First-principles data

tetragonal YScAl2O6 (I-42m, #121) by MACE-MPA-0 (machine-learned potential) → E_form -3.32 eV/atom
rhombohedral AgNiPCl (R3m, #160) by r2SCAN (remark: doubtful: it includes the strain energy of another functional's geometry) → E_form -0.25 eV/atom
Sn2Ti2S7Se (P3m1) by LDA (remark: doubtful: it includes the strain energy of another functional's geometry) → E_form -0.79 eV/atom
monoclinic SnReSe4 (P2/m, #10) by LDA (remark: doubtful) → E_form -0.18 eV/atom
Bi2Te2S, free-standing 2D crystal by PBE+rVV10L (remark: doubtful: it includes the strain energy of another functional's geometry) → E_form -0.26 eV/atom
orthorhombic Th3In5 (Cmcm, #63) by r2SCAN → E_form -0.49 eV/atom
tetragonal molybdenum mononitride (I4/mmm, #139) by optB88-vdW → E_form -0.54 eV/atom [experiment: MoN (phase not stated): formation enthalpy -70 kJ/mol]
rhombohedral GaAl6As5Sb2 (R3m, #160) by PET-OMat-S (machine-learned potential) → E_form -0.34 eV/atom
trigonal Mg3HgS4 (P3m1, #156) by r2SCAN → E_form -1.29 eV/atom
NbN (P63mc) by WC (remark: doubtful: it includes the strain energy of another functional's geometry) → E_form -1.10 eV/atom [experiment: NbN (ε, hexagonal, P63/mmc): formation enthalpy -234 kJ/mol]
trigonal TaVC (P3m1, #156) by RPBE → E_form -0.53 eV/atom
monoclinic Hf2TaNb2C5 (C2/m, #12) by vdW-DF-cx (remark: doubtful: it includes the strain energy of another functional's geometry) → E_form -0.87 eV/atom
monoclinic ZrTiSiGe (Pm, #6) by r²SCAN+rVV10 (remark: doubtful: it includes the strain energy of another functional's geometry) → E_form -0.80 eV/atom
monoclinic KSb2 (C2/m, #12) by TPSS (remark: doubtful: it includes the strain energy of another functional's geometry) → E_form -0.31 eV/atom
trigonal GeV7C7Sn (P3m1, #156) by MACE-MPA-0 (machine-learned potential) → E_form 0.08 eV/atom
cubic titanium trialuminide by PBEsol → E_form -0.38 eV/atom [experiment: TiAl3 (I4/mmm): formation enthalpy -0.369 eV/atom]
tetragonal Ti2RuCu (P4/mmm, #123) by PBEsol → E_form -0.39 eV/atom
rhombohedral Co3Sn2 (R-3m, #166) by PBEsol → E_form -0.07 eV/atom [experiment: Co3Sn2 (NiAs type, P63/mmc): formation enthalpy -56.4 kJ/mol (298 K)]
tetragonal CaMgF4 (P4/mmm, #123) by rSCAN (remark: doubtful: it includes the strain energy of another functional's geometry) → E_form -3.92 eV/atom
tetragonal Sr3HfMn2O9 (P4mm, #99) by r²SCAN+rVV10 (remark: doubtful: it includes the strain energy of another functional's geometry) → E_form -3.03 eV/atom
cubic Sr2HfGeO6 (Fm-3m, #225) by r2SCAN → E_form -3.15 eV/atom
orthorhombic KV2O5 (Pmmn, #59) by r2SCAN (remark: doubtful: it includes the strain energy of another functional's geometry) → E_form -2.59 eV/atom
hexagonal AgGa4 (P-6m2, #187) by SevenNet-l3i5 (machine-learned potential) → E_form 0.03 eV/atom
tetragonal Ti2AgCu (P4mm, #99) by PBE (remark: doubtful: it includes the strain energy of another functional's geometry) → E_form -0.07 eV/atom